First-principles data

Within rev-vdW-DF2, the reaction Ti(N(CH3)2)2Cl2* → Ti(N(CH3)2)Cl2* + N(CH3)2* on Si-terminated C54-TiSi2(111) precovered with 17.6 Ti per nm² (1.36 nm² of surface per periodic cell) (remark: this method missed its lab check on clean surfaces' barriers; the program warned about an electronic state) is found to have a transition-state energy relative to the gas-phase reactant of -4.39 eV and a ΔE_TS relative to the clean surface (gas-phase reference for both) of -2.97 eV.
AlI3 on the Al/Co-terminated (110) surface of CoAl at an initial PF3 coverage of 3.3 nm⁻² (0.91 nm² of surface per periodic cell) was studied in r2SCAN+rVV10//rev-vdW-DF2 (remark: the same calculation in rev-vdW-DF2 missed its lab check on clean surfaces; an adsorbed state may be short-lived; an adsorbate has partly split; it may split as it lands; a ligand has nearly left the adsorbed molecule; the slab's lower magnetic state isn't used), where its change in adsorption energy relative to the clean surface (positive = weaker binding) equals 1.24 eV.